formula	symmetry	case	functional	remark	result	experiment
rhombohedral V₅CN₄	R3̄m	at 3 GPa	GGA-PBEsol	-	DOS near E_F (about ±0.2 eV) 0.718 states/eV per atom	-
monoclinic Mg₄HfSiO₈	C2/m	at 8 GPa	r²SCAN	-	d_max from Si to its first coordination shell 1.862 Å; volume change -4.403 %	-
hexagonal Zr₂Co₃Ge	P6₃/mmc	-	GGA-PBE	-	maximum site-projected spin moment 0.000 Bohr magnetons	-
ThCr2Si2-type BaRu₂As₂	I4/mmm	-	revPBE	-	DOS near E_F (about ±0.2 eV) 0.379 states/eV per atom	-
Ba2TiSnO6	P4/mmm	+3% uniaxial strain along [110]	r²SCAN	-	mean lateral strain ε_lat -0.634 %	-
Mn3NiC	P4/mmm	-	GGA-PBEsol	doubtful	theoretical density 7.446 g/cm^3; mean NN distance 2.025 Å; length of lattice vector a 3.756 Å; lattice constant c 3.724 Å; mean distance between the carbon site and the 6 closest atoms 1.873 Å	-
rock-salt ScN	-	-	PBE+SOC	-	Poisson's ratio (Voigt–Reuss–Hill average) 0.190; aggregate compressional wave velocity V_P 9.780 km s⁻¹; isotropic aggregate V_S 6.050 km s⁻¹; Θ_D (elastic) 880.6 K	Debye temperature 721 K
Ba2ZnBiSb	Ima2	+2.4% biaxial strain in the (100) plane, other dimensions held	LDA	-	computed band gap 0.38 eV	-
WSeTe	-	nanosheet	r²SCAN	doubtful	work function 4.72 eV	-
orthorhombic ordered Mg₀.₅Zn₀.₅S₀.₇₅Se₀.₂₅	Amm2	+2% biaxial strain in the (100) plane, other dimensions held	GGA-PBE	-	mean NN distance 2.445 Å; min. S–1NN distance 2.412 Å; d_max from S to its first coordination shell 2.522 Å	-
monoclinic BaSnP₂O₈	C2/m	-	GGA-PBE	-	computed band gap 3.67 eV	optical gap 3.65 eV (UV absorption edge, UV-Vis absorption)
L12 Mg3In	Pm-3m	-	SevenNet-0 (machine-learned potential)	-	aggregate compressional wave velocity V_P 3.727 km s⁻¹; isotropic aggregate V_S 1.434 km s⁻¹; Θ_D (elastic) 170.6 K	-
CuZn₂I₆	-	nanosheet	r²SCAN	-	electron affinity χ 5.56 eV	-
monoclinic Pd₂Ag₇Cu₃Sn₄	Pm	-3.6% uniaxial strain along [001]	GGA-PBEsol	doubtful	E_strained − E_unstrained 5.503 meV atom⁻¹	-
orthorhombic ordered CuIn₀.₅Al₀.₅O₂	Imm2	-3% biaxial strain in the (100) plane	SevenNet-l3i5+D3(BJ) (machine-learned potential)	-	volume 11.5 A^3/atom	-
WSSe	-	nanosheet	GGA-PBEsol	-	electron affinity χ 3.56 eV	-